Simulation summary

SrRhCuAs₂ (I-4m2)
functional: r2SCAN
imaginary part of the dielectric constant due to interband transitions at 3 eV: 9.0
imaginary part of the dielectric constant due to interband transitions at 5 eV: 6.9

Hf₈MnCo₂ (C2/m)
functional: r2SCAN
E_form: -0.1 eV atom⁻¹